Simulation summary

## Hf4SiC2 (P21/m), neutral Si vacancy, 28-atom cell, from the pure elements
MACE-MPA-0 (machine-learned potential) results
defect formation enthalpy ΔHf: 2.2 eV

## Ba2Pd6CuP (R-3m), (11-20) surface, 13.6 Å film
GGA-PBEsol results
surface energy σ: 1.1 J m-2

## Cd5SSe2Te2 (Cm, no. 8), (010) slab, d_slab = 4.4 Å
mBEEF results
ionization potential (IP): 6.0 eV

## GaNi3Pt4 (I4/mmm, no. 139), (100) slab, d_slab = 9.6 Å
HSE12s results
remark: doubtful: the cells may be in different spin or electronic states, so their differences needn't come from the stated change
vacuum work function: 4.7 eV

## Cr2MnV (F-43m, no. 216), (110) slab, d_slab = 8.0 Å
r²SCAN+rVV10 results
remark: doubtful: the run may have ended in a false, metastable or unconverged electronic or spin state
vacuum work function: 4.8 eV

## HgSe3Te3Zn5 (P3m1, no. 156), Se_Zn (q = 0) defect (site 3 of 5), relative to the pure elements, supercell of 36 atoms
GGA-PBEsol results
defect formation enthalpy ΔHf: 2.3 eV

## Cu4MgSc (F-43m, no. 216), V_Mg (q = 0) defect, relative to the pure elements, supercell of 48 atoms
BEEF-vdW results
remark: doubtful: it includes the strain energy of another functional's geometry
defect formation enthalpy ΔHf: 1.6 eV

## CdCl8K2PdZn (Cm, no. 8)
r²SCAN results
calculated energy band gap: 1.8 eV

## RbNbOBr<sub>4</sub> (C2, monoclinic), substitutional K impurity at the Rb site, on 1 of 4 sublattice sites
r²SCAN+D3(BJ) results
a: 13.19 Å
unit-cell parameter b: 4.041 Å
unit-cell edge length c: 7.772 Å
average nearest-neighbor distance at the 8-coordinate dopant site: 3.390 Å
relative change in mean atomic volume: -0.962 %

## AlGeLa (P-6m2, no. 187), C_i (q = 0) defect, simulation box of 24 atoms
GGA-PBEsol results
average DOS within approximately ±0.4 eV of the Fermi level: 0.343 states/eV per atom

## GeSn4Te5 (R-3m, no. 166), (11-20) slab, d_slab = 6.6 Å
HISS results
remark: doubtful: the cells may differ in a second way, such as a distortion that only some of them made, so their differences needn't come from the stated change
calculated energy band gap: 0.4 eV

## AgBaGaMg (R3m, no. 160), (11-20) slab, d_slab = 9.4 Å
DFT-LDA results
vacuum work function: 2.9 eV

## AlAs3GaIn (P3m1, no. 156), (11-20) slab, d_slab = 6.2 Å
SCAN results
remark: doubtful: it includes the strain energy of another functional's geometry
surface energy σ: 0.7 J m-2

## HfS8Sn2Ta (C2/m, no. 12), Bi_Sn defect, sublattice concentration 1/4
OFR2 results
average DOS within approximately ±0.4 eV of the Fermi level: 0.310 states/eV per atom

## CdSn4Te5 (I4/m, no. 87)
GGA-PBEsol results
ΔHf: -0.3 eV per atom

## CoFeNi2Ru3 (Amm2, no. 38)
r²SCAN results
remark: doubtful
mass density: 10.43 g/cm3
average nearest-neighbor distance: 2.538 Å
a: 3.659 Å
unit-cell parameter b: 3.679 Å
unit-cell edge length c: 25.33 Å
average bond length from Fe to its 8 closest atoms: 2.586 Å